Computed values

formula, case, method, remark, one third of the trace of the optical dielectric tensor
monoclinic P21/c ZrO2 co-doped with Ge (3.12%) and Sn (3.12%) on the cation sublattice, "relaxed lattice parameters and positions (zero stress), one Zr30GeSnO64 SQS, no configurational averaging", LDA, not checked against measurements, 5.27